First-principles data

At the PBEsol+D3(BJ) level, In3TeS2 (C2/m, no. 12) shows a calculated bandgap energy of 0.6 eV.
According to WC, Au2CrO2 (P-3m1) (-0.5% biaxial strain in the (0001) plane) has a calculated bandgap energy of 0.0 eV.